Computed values

Within r2SCAN meta-GGA, Cd interstitial in a-InGaZnO4 (charge +2, Fermi level at mid-gap, mean over cells' lowest sites) (remark: not checked against measurements; a learned potential made the glass; the glass settled further in some cells) is found to have a solution energy (against bulk Cd) of -2.04 eV and a solution energy (against a free Cd atom) of -3.11 eV.
H trapped at a vacancy of Al in Mo3Al in Pm-3n (H next to 3 Mo, including the vacancy's formation, H taken from H2 gas, removed Al referred to the pure element) was studied in PBEsol on rescaled r2SCAN geometries (remark: not checked against measurements), where its solution energy (without zero-point energy) equals 3.10 eV and its solution energy (with zero-point energy from r2SCAN) equals 3.14 eV.
Fluorine at an interstitial site in tetragonal AlTiN2 in I41/amd (most stable site, F takes a site of N and pushes that atom out, F next to 2 Al and 3 Ti and 1 N, host N displaced off the lattice sites, F taken from F2 gas) was studied in r2SCAN meta-GGA (remark: not checked against measurements), where its solution energy (without zero-point energy) equals 1.87 eV and its solution energy (with zero-point energy) equals 1.90 eV.
Ruthenium substituting for titanium in orthorhombic TiSi2 in Fddd (rich limits set by the pure elements or spontaneous vacancies, ignoring other compounds) was studied in optB86b-vdW on r2SCAN geometries (remark: not checked against measurements), where its solution energy (Ti-rich, Ru from bulk Ru) equals 0.48 eV and its solution energy (Si-rich, Ru from bulk Ru) equals -1.17 eV.
Within r2SCAN+rVV10, one He atom in HfSiO4 (amorphous) (at one cell's lowest site, centred 3.36 Å from the nearest atom of the undisturbed glass, closest contact He to O 3.36 Å) (remark: not checked against measurements; a learned potential made the glass) is found to have a solution energy (from the free gas, negative if bound) of -0.05 eV and a zero-point correction to the solution energy of 0.01 eV.
One Ne atom in Si32P4O74 supercell representing PSG with Si/P = 8 (at one cell's lowest site, centred 3.08 Å from the nearest atom of the undisturbed glass, closest contact Ne to O 3.09 Å) was studied in PBE0-D3(BJ) on r2SCAN+rVV10 geometries (remark: not checked against measurements; the glass is a bond-switching model), where its solution energy (from the free gas, negative if bound) equals -0.09 eV.
one Cd interstitial in carbon-doped oxide (SiCOH) with one in four bridges being CH2 (charge 0, mean over cells' lowest sites) was studied in r2SCAN+rVV10 on r2SCAN geometries (remark: not checked against measurements; the glass is a bond-switching model), where its solution energy (against bulk Cd) equals 0.94 eV and its solution energy (against a free Cd atom) equals -0.39 eV.
Within PBE0-D3(BJ) on r2SCAN+rVV10 geometries, one Ar atom in sp²-bonded amorphous phase of BN (at one cell's lowest site, centred 3.05 Å from the nearest atom of the undisturbed glass, closest contact Ar to B 3.09 Å) (remark: not checked against measurements; the glass is a bond-switching model) is found to have a solution energy (from the free gas, negative if bound) of -0.19 eV.
Aluminum substituting for carbon in trigonal Ta2C in P-3m1 was studied in r2SCAN meta-GGA (remark: not checked against measurements), where its solution energy (against bulk Al and diamond) equals 6.71 eV.
One Ar atom in amorphous SiO2 of ordinary density, built by bond switching (at one cell's lowest site, centred 3.25 Å from the nearest atom of the undisturbed glass, closest contact Ar to O 3.27 Å) was studied in rev-vdW-DF2 on r2SCAN+rVV10 geometries (remark: not checked against measurements; the glass is a bond-switching model), where its solution energy (from the free gas, negative if bound) equals -0.25 eV.
One HF molecule in a-SiBCN (8 at.% H, Si28B24N54C8H10 supercell) (at one cell's lowest site, centred 2.51 Å from the nearest atom of the undisturbed glass, closest contact H to N 1.53 Å) was studied in r2SCAN on r2SCAN+rVV10 geometries (remark: not checked against measurements; the glass is a bond-switching model; for the intact gas, which may also react with the glass), where its solution energy (from the free gas, negative if bound) equals -0.76 eV.
Within PBE0-D3(BJ) on r2SCAN+rVV10 geometries, one H2O molecule in Zr2Al2O7 (amorphous) (at one cell's lowest site, centred 1.93 Å from the nearest atom of the undisturbed glass, closest contact H to O 1.76 Å) (remark: not checked against measurements; a learned potential made the glass; for the intact gas, which may also react with the glass) is found to have a solution energy (from the free gas, negative if bound) of 0.04 eV.